{"compound": "wurtzite AlN with Lu on 8.33% of the cation sites", "system": "(0001) film at +2% biaxial strain, one quasi-random Al44Lu4N48 cell", "method": "DFT-PBEsol", "remark": "not checked against measurements", "static permittivity perpendicular to c (at fixed strain)": 9.06, "static permittivity along c (at fixed strain)": 11.32}
{"compound": "wurtzite Al0.83Sc0.17N with compensating vacancies on 2.08% of the cation sites and compensating vacancies on 2.08% of the N sites", "system": "stress-free, one quasi-random Al39Sc8N47 cell", "method": "DFT (LDA)", "static permittivity perpendicular to c (at fixed strain)": 9.27, "static permittivity along c (at fixed strain)": 12.06}
{"compound": "wurtzite-type GaN with scandium substituted on 50% of the cation sites", "system": "relaxed lattice parameters and positions (zero stress), one Ga24Sc24N48 SQS, no configurational averaging", "method": "DFT (LDA)", "remark": "not checked against measurements", "static permittivity perpendicular to c (at fixed strain)": 11.50, "static permittivity along c (at fixed strain)": 16.60}
{"compound": "magnesium- and tantalum-codoped wurtzite AlN, with 16.7% and 8.33% of cation sites occupied, respectively", "system": "relaxed lattice parameters and positions (zero stress), one Al36Mg8Ta4N48 SQS, no configurational averaging", "method": "DFT-HSE06", "static permittivity perpendicular to c (at fixed strain)": 8.43, "static permittivity along c (at fixed strain)": 10.32}
{"compound": "wurtzite-type AlN with boron substituted on 4.17% of the cation sites", "system": "(0001) film, biaxial strain ε = +1%, one quasi-random cation arrangement in an Al46B2N48 cell", "method": "DFT-r2SCAN", "remark": "not checked against measurements", "static permittivity perpendicular to c (at fixed strain)": 8.24, "static permittivity along c (at fixed strain)": 9.51}
{"compound": "wurtzite-type GaN with indium substituted on 8.33% of the cation sites", "system": "(0001) film, biaxial strain ε = -3%, one quasi-random cation arrangement in a Ga44In4N48 cell", "method": "DFT-r2SCAN", "remark": "not checked against measurements", "static permittivity perpendicular to c (at fixed strain)": 9.15, "static permittivity along c (at fixed strain)": 10.60}
{"compound": "wurtzite AlN with Sc on 45.8% of the cation sites", "system": "stress-free, one quasi-random Al26Sc22N48 cell", "method": "DFT-HSE06", "static permittivity perpendicular to c (at fixed strain)": 9.72, "static permittivity along c (at fixed strain)": 15.19}
{"compound": "wurtzite AlN with an Y cation site fraction of 16.7% and every dopant column along c fully occupied", "system": "fully relaxed Al40Y8N48 supercell", "method": "DFT-r2SCAN", "static permittivity perpendicular to c (at fixed strain)": 9.30, "static permittivity along c (at fixed strain)": 11.09}